DFT results

formula & case & functional & kinetic energy of the GeCl centre-of-mass motion normal to the surface after 171.88 fs [eV] & kinetic energy of the GeCl centre-of-mass motion normal to the surface after 215.6 fs [eV] \\
\hline
2×1 reconstructed Si0.5Ge0.5(100) surface, each dimer atom bearing one H, with Cl substituted for H at a density of 6.5 per square nanometre & recoil ejection of GeCl from the surface, GeCl launched outward along the surface normal as a whole with 7.012 eV, one trajectory, 2 Ge-Ge and 1 Ge-Si bonds to the substrate, Ge 2.05 Å under the highest atom, 1.22 nm² surface cell, 0 K & r2SCAN molecular dynamics & 0.77 & 0.55 \\